Calculated properties

r2SCAN gives Lu5Te7 (C2/m) a density ρ of 8.02 g cm⁻³, a cohesive energy (E_coh) of 4.59 eV/atom and a density of states at the Fermi level of 0.253 per eV per atom.

r2SCAN gives monoclinic Y5Se6 (C2/m) a theoretical Eg of 0.00 eV.